{"formula": "a-InGaZnO4 at a low density of 4.75 g/cm³", "case": "Ga atom (bonded to 4 O; 3.19 Å from the defect) at an O vacancy holding two H (charge 0; as two H on metals; the missing O was bonded to 2 In and 1 Ga; nearest metals Ga at 1.7 Å, In at 2.0 Å, In at 2.4 Å, Ga at 3.3 Å and Zn at 3.8 Å)", "xc": "HSE06 on r²SCAN geometries", "remark": "such values missed their lab check; a learned potential made the glass", "quadrupole coupling C_Q of ⁷¹Ga [MHz]": 11.8}